Calculated properties

When Sc2Pt3Cu4 (C2/m) is calculated with DFT-r2SCAN, the density of states at the Fermi level with spin-orbit coupling is 0.43 per eV per atom and the cohesive energy including spin-orbit coupling is 4.94 eV atom⁻¹.
When Br9 Cs3 Na2 Pu1 (P-3m1) is calculated with r2SCAN+rVV10, the nearest-neighbour bond length d(Na–Br) is 2.74 Å, the nearest-neighbour bond length d(Pu–Br) is 2.75 Å and the nearest-neighbour bond length d(Cs–Br) is 3.63 Å.
When In3 Mg1 Sr1 (I-4m2) is calculated with DFT-r2SCAN, the ρλ product along the least favorable axis is 46.1 ×10⁻¹⁶ Ω m².
When C<sub>11</sub>H<sub>7</sub>Co<sub>2</sub>N<sub>3</sub>O<sub>7</sub> (P-1) is calculated with r2SCAN+rVV10, the Co 3d orbital occupancy per atom is 7.2, the occupied Co 3d band centre relative to the VBM is -1.98 eV, the C 2p orbital occupancy per atom is 2.3, the occupied C 2p band centre relative to the VBM is -5.93 eV, the O 2p orbital occupancy per atom is 4.8 and the occupied O 2p band centre relative to the VBM is -4.94 eV.